DFT results

1. monoclinic Cs2Mg2KTlTe4 (Cm), under +4.5% shear between [100] and [010]: MACE-MPA-0 (machine-learned potential) E_strain 2.959 meV atom⁻¹, tangential stress 0.480 GPa